crystal; space group; method; enthalpy of formation [eV atom⁻¹]; expt.
FeBr3; R-3; r²SCAN+rVV10; -0.7; formation enthalpy -268.2 kJ/mol (298 K)